According to DFT (r2SCAN), SrBr2 (space group Pnma, No. 62) has a bulk modulus B_0 of 21 GPa.
According to DFT (r2SCAN), a Sn3ZnSr2(10-14) slab (space group P6_3/mmc, No. 194) has an electron work function of 3.76 eV.